Calculated properties

A Sn dopant on a Ga site (SnGa) in InGaZnO4 (P2/m) (Ga and Zn ordered in rows, charge +1, atom: O with 1 Ga at 1.91 Å, 1 Sn at 1.99 Å and 2 Zn at 2.01 to 2.39 Å, 2.0 Å from the defect) was studied in r2SCAN, where its Bader charge of O (ground state) equals -1.29 e and its change in the Bader charge of O (from the perfect crystal) equals 0.01 e.

The band of the O-H stretch of OH bonded to Si (2 modes per cell) at the reacting site before the step O-H* + Hf(NEtMe)4 → O-Hf(NEtMe)3* + HNEtMe on Si(100)-2×1 saturated with one OH and one H per dimer (OH groups aligned on one side of the row) (A_cell = 1.2 nm²) was studied in PBEsol (remark: not checked against measurements; rough, from few k-points), where its infrared intensity (per cell, summed over both in-plane directions) equals 140 km/mol.

Within B2GP-PLYP-D3(BJ)//ωB97X-D3(BJ), dissociative electron attachment to gas-phase InCl(AsH3) yielding In(AsH3)⁻ + Cl (remark: not checked against measurements) is found to have a thermochemical threshold energy at 0 K of 4.12 eV.

Within r2SCAN+rVV10, the polar Pca2₁ phase of HfO2 with 3.12 cat.% Al and 3.12 cat.% Nb (0 GPa, one Hf30AlNbO64 quasirandom supercell, spatially uniform +P to −P switching, tetragonal pathway) (remark: the tetragonal structure is distorted) is found to have a mean travel of the anions relative to the cations of 0.548 Å and an effective charge of an anion over its travel of -1.95 e.

Within HSE06, a Si atom (bonded to 3 O at 1.62 to 1.63 Å and 1 Si at 2.33 Å; 0.5 Å into the Si from the interface) in a stack of model 3 of the SiO2/Si(001) interface (remark: one small model of the interface) is found to have an intrinsic-atomic-orbital (IAO) charge of Si (ground state) of 1.45 e.

Bis(ethylcyclopentadienyl)ruthenium adsorbed on a full inhibitor layer of CF3COOH (bound by CF3COOH + NH2* → C2O2F3* + NH3; 3.4 per nm²) on NH2/NH-terminated amorphous Si3N4 (4.3 NH2/nm², 4.3 NH/nm²) (supercell area 1.16 nm², p_gas = 10 Pa) was studied in transition-state theory on rev-vdW-DF2//r2SCAN+rVV10 (remark: not checked against measurements; one patch of a glass that a learned potential made; the slab has a lower form; with estimated vibrations), where its log10 of the equilibrium fractional coverage by the intact molecule, ignoring reactions (250 °C) equals -9.7.

the reaction CH3C(CH2)C(CH3)CH2O* → CH3C(CH2)C(CH3)CHO* + H* on Ru(10-15) was studied in r2SCAN+rVV10//rev-vdW-DF2 (remark: not checked against measurements), where its reaction energy (each species adsorbed separately) equals -0.88 eV.

iPrOH adsorbed on bare Ir(111) (adsorbed without dissociation, 0.98/nm²) was studied in vdW-DF2, where its shortest bond from adsorbate O to surface Ir equals 2.40 Å.

Within r2SCAN+rVV10, ZrO2 (polar orthorhombic Pca2₁) doped with Y on 6.25% of the cation sublattice and charge-balanced by vacancies on 1.56% of O sites (ε_xx = ε_yy = -3% referred to the polar phase's (001) plane, this phase's own lowest-energy orientation, one SQS realization, Zr30Y2O63) is found to have an effective coordination number of Y of 6.3, a mean bond length of Y of 2.250 Å, an effective coordination number of Zr of 6.6, a mean bond length of Zr of 2.135 Å, an effective coordination number of O of 3.4 and a mean bond length of O of 2.138 Å.

Within rev-vdW-DF2//r2SCAN+rVV10, the etch step (*O)3SiF + HF(g) + H2O(g) → (*O)2SiF2 + *OH + H2O(g) (HF breaking the Si-O back bond, with H2O as the proton's relay) on α-quartz SiO2(10-10) with 7.6 vicinal silanols per nm² (A = 1.31 nm² per surface cell) (remark: not checked against measurements; the reference surface relaxed to a lower form) is found to have a co-adsorption energy of both molecules before reaction (negative if bound) of -1.36 eV, a reaction energy (from the separated reactants to the separated products) of 0.20 eV, a reaction energy (from the separated reactants to the separated products, at the best site found) of -0.31 eV and a reaction energy (from the separated reactants to the adsorbed products, before desorption) of -0.26 eV.

Within PBEsol on rescaled r2SCAN geometries, a suspended (111)-oriented film, 1.1 nm in thickness, of Rh (Fm-3m) (slab of 5 atomic layers, ordered H adlayer (8 atoms/nm²) on the top surface) (remark: functionals differ widely on its moments) is found to have a density of states at the Fermi level (per atom of the conductor) of 1.45 states/(eV atom).

Within B2GP-PLYP-D3(BJ)//ωB97X-D3(BJ), the gas-phase ion-pair process e⁻ + WF3(NH2) → WF3⁺ + NH2⁻ + e⁻ (remark: not checked against measurements; a ground state's spin is unsure) is found to have a thermochemical threshold energy at 0 K of 11.62 eV.

Within PBE0-D3(BJ)//ωB97X-D3(BJ), the polar dissociation of an isolated SiBr4 molecule to SiBr3⁺ and Br⁻ by electron impact (remark: not checked against measurements) is found to have a thermochemical threshold energy at 0 K of 8.10 eV.

a single Mo adatom on Mo(110) with Cu in a quarter of its top layer was studied in transition-state theory on PBEsol with r2SCAN+rVV10's prefactor (remark: not checked against measurements; the added element's arrangement is assumed; the prefactor is assumed, and may be tenfold off), where its rate per path of exchange with a surface atom (25 °C) equals 2.6e-05 s⁻¹, its rate per path of exchange with a surface atom (100 °C) equals 0.064 s⁻¹, its rate per path of exchange with a surface atom (250 °C) equals 480 s⁻¹ and its rate per path of exchange with a surface atom (400 °C) equals 66000 s⁻¹.

Within rev-vdW-DF2, hexafluoroacetylacetone (enol) adsorbed on bare RuAl(110) (adsorbed without dissociation, 1.00/nm²) (remark: the same calculation in r2SCAN+rVV10 missed its lab check) is found to have an adsorption energy (negative if bound) of -2.21 eV.

the gas-phase electron-impact dissociative ionization e + AlH(NH2)2 → AlH(NH2)⁺ + NH2 + 2e was studied in B2GP-PLYP-D3(BJ)//ωB97X-D3(BJ) (remark: not checked against measurements), where its thermochemical threshold energy at 0 K equals 11.39 eV.